DFT results

With DFT (PBEsol), we obtain for ordered Ga0.75Al0.25N (space group P3m1) ((0001)-plane biaxial strain: +2.4%) a strain energy Es of 16.31 meV atom⁻¹ and a ⟨σ∥⟩ (tension positive) of 9.501 GPa.
With MACE-MPA-0 (machine-learned potential), we obtain for RbCs2P (space group Fm-3m) a lowest zone-center optical phonon frequency (negative if imaginary) of 62.56 cm⁻¹.
With HSE12+SOC, we obtain for BaSr2ZrAl2O9 (space group P-3m1) (+1% biaxial strain in the (0001) plane, other dimensions held) a calculated band-gap energy of 0.00 eV.
Calculations on Al2ZnHf (space group Cmmm) with HSE03+SOC yield an average volume per atom of 16.6 Å³ per atom.
With r2SCAN meta-GGA, we obtain for VNb4C2N3 (space group P-6m2) an E_form of -0.89 eV atom⁻¹.
With PET-MAD-S 1.6 (machine-learned potential), we obtain for ZrTiO4 (space group C2) an average volume per atom of 12.9 Å³ per atom.
Calculations on WNbCSn (space group P-6m2) with r2SCAN meta-GGA yield an E_form of -0.13 eV atom⁻¹.
Calculations on ZrWSn2Se4S4 (space group P-1) with HSE06 hybrid DFT yield a calculated band-gap energy of 0.00 eV.
Calculations on Zn3Fe3RuOs2Ta3 (space group Imm2) with DFT (PBEsol) yield a N(E) within ~0.4 eV of EF of 0.859 states/eV per atom, a DOS spin polarization near EF of -44.11 %, a maximum zone-centre vibrational frequency of the computational cell of 246.4 cm⁻¹, a maximum local spin moment of 0.782 Bohr magnetons and an enthalpy of mixing ΔH_mix from the F-43m end members TaRuFeZn and TaOsFeZn of -0.787 meV atom⁻¹.
Calculations on TiZnY2O6 (space group R-3) with DFT (PBEsol) yield a calculated band-gap energy of 3.10 eV.
Calculations on GaAl4CuO8 (space group R3m) with r²SCAN+D3(BJ) yield an E_form of -2.71 eV atom⁻¹.
Calculations on InScMgSi (space group Pmmm) with PET-OMat-S (machine-learned potential) yield a lowest zone-center optical phonon frequency (negative if imaginary) of 128.2 cm⁻¹.
Calculations on chalcopyrite MgGeP2 with r2SCAN meta-GGA yield an average volume per atom of 22.0 Å³ per atom.
With DFT (PBEsol), we obtain for In4Ga3P7 (space group R3m) a polycrystalline shear wave velocity of 2.899 km/s and a Debye temperature (elastic) of 337.5 K.
With DFT-LDA, we obtain for ZrPtPb (space group F-43m) a directional harmonic mean hole mass ⟨1/mh*⟩⁻¹ of 0.320 m0.
Calculations on TiHfN2S (space group I4mm) ((001) plane strained biaxially by +1%, remaining dimensions unchanged) with LC-ωPBE+SOC yield a lowest zone-center optical phonon frequency (negative if imaginary) of 63.07 cm⁻¹.